DFT results

| crystal | space group | theory | remark | result |
|---|---|---|---|---|
| Ti2CrAg | P4/mmm | SOGGA | - | N(E) within ~0.4 eV of EF 0.943 states/eV per atom; G_Hill 41.08 GPa; Hill-averaged Young's modulus 112.7 GPa; elastic stiffness coefficient c11 243.2 GPa; elastic stiffness coefficient c12 98.31 GPa; elastic stiffness coefficient c13 122.6 GPa |
| MgTiFe4 | F-43m | LDA | doubtful | N(E) within ~0.4 eV of EF 0.971 states/eV per atom; spin polarization near the Fermi level 0.19 %; largest on-site spin moment 1.580 μ_B |